[r²SCAN] Cs₄CaCr₃Br₁₂ (space group Im3̄): volume = 32.5 Å³/atom